First-principles data

LaPtI in #164 was studied in LDA, where its calculated smallest direct gap equals 1.179 eV.
Within HISS, In6P2As3Sb in P-4m2 is found to have a calculated smallest direct gap of 0.841 eV and a hole mass (harmonic mean over directions) of 0.143 m_e.
Within rSCAN, Pb₂CdSnTe₄ in #166 is found to have a calculated smallest direct gap of 0.806 eV.
KLiS in #129 (fixed RbLiS cell) was studied in PBEsol, where its calculated smallest direct gap equals 2.758 eV.
Within DD-RSH-CAM, SrSnWO₆ in #149 is found to have a calculated smallest direct gap of 5.695 eV.
Within DD-RSH-CAM+SOC, LaYTa2O8 in P2 is found to have a calculated smallest direct gap of 7.147 eV.
InGaAl₂N₄ in #111 (+2.4% equibiaxial strain in (110)) was studied in MN15, where its calculated smallest direct gap equals 4.419 eV.
Mg3ZnO4 in Pmm2 (at 4 GPa) was studied in PBEsol, where its calculated smallest direct gap equals 2.932 eV.
CsRbLiSb in P21/m was studied in HSE06, where its calculated smallest direct gap equals 1.539 eV.
Within GW (G0W0 from HSE06), Cs₂SnHgBr₆ in #148 (+3.6% (0001) biaxial strain, out-of-plane dimension fixed) is found to have a calculated smallest direct gap of 2.353 eV.
VRhSn in #216 was studied in SCAN, where its calculated smallest direct gap equals 1.216 eV.
Within LDA, YScGa₂N₄ in #12 (fixed YScIn₂N₄ cell) is found to have a calculated smallest direct gap of 1.538 eV.